Compound & Space group & Method & Remark & Enthalpy of mixing ΔH$_{mix}$ from the P21/m end members Sb$_2$SSeTe and Bi$_2$SSeTe [meV/atom] \\
\hline
BiSbSSeTe & Pm & r2SCAN+D4 & doubtful: it includes the strain energy of another functional's geometry & 0.881 \\